First-principles data

compound; space group; case; theory; remark; ¹⁴N principal hyperfine coupling constant (smallest in magnitude) [MHz]; nitrogen-14 hyperfine interaction tensor eigenvalue with the middle absolute value [MHz]; largest-magnitude principal value of the ¹⁴N hyperfine tensor [MHz]; core-polarization contribution to the ¹⁴N isotropic hyperfine coupling constant [MHz]
wurtzite GaN; -; gold-for-gallium substitution (Au_Ga), charge +1, spin 3/2, about C3v symmetry, nucleus: N with 4 Ga at 1.93 to 1.96 Å, 4.93 Å from the atom with the most spin, mean of 6 alike; hybrid DFT (HSE06); -; 0.45; 0.46; 2.08; -0.50
wurtzite AlN; P6_3mc; boron-for-aluminum substitution next to a lithium-for-aluminum substitution (B_Al–Li_Al), charge 0, spin 1, about C1 symmetry, nucleus: N with 1 B at 1.61 Å, 2 Al at 1.96 to 1.98 Å and 1 Li at 2.33 Å, with the most spin; hybrid DFT (HSE06); -; -4.86; -5.25; 49.3; -18.1
HfO2; Pca21; N on O's site next to N on O's site, charge -1, spin 1/2, on the O site with 3 Hf at a mean 2.10 Å and the O site with 4 Hf at a mean 2.18 Å, about C1 symmetry, nucleus: N with 4 Hf at 2.08 to 2.17 Å, part of the defect, 2.77 Å from the atom with the most spin; hybrid DFT (HSE06); "this charge is never the stable one; the electron may be partly the host's own"; 5.21; 5.23; 15.5; -3.22
BN; F-43m; carbon-for-nitrogen substitution next to a silicon-for-boron substitution (C_N–Si_B), charge +1, spin 1/2, about C3v symmetry, nucleus: N with 4 B at 1.56 to 1.58 Å, 2.43 Å from the atom with the most spin, mean of 3 alike; hybrid DFT (HSE06); probably depends on the cell's size; 0.28; 0.33; 13.8; -4.44